First-principles data

Within PET-MAD-S 1.6+D3(BJ) (machine-learned potential), triclinic C$_5$H$_4$N$_2$O$_3$S$_2$ [P-1, triclinic] (at p = 1 GPa) (remark: without LO-TO splitting) is found to have a top optical phonon of 3539 cm⁻¹. orthorhombic LaInHgTe$_3$ [Cmcm, orthorhombic] was studied in PET-OMat-S (machine-learned potential) (remark: without LO-TO splitting), where its top optical phonon equals 140 cm⁻¹. Within MACE-MPA-0 (machine-learned potential), orthorhombic PtGeTe [Pca2$_1$, orthorhombic] (remark: without LO-TO splitting) is found to have a top optical phonon of 205 cm⁻¹. Within MACE-MPA-0 (machine-learned potential), tetragonal Y$_2$Ni$_3$AlGe$_4$ [P-4m2, tetragonal] (remark: without LO-TO splitting) is found to have a top optical phonon of 312 cm⁻¹.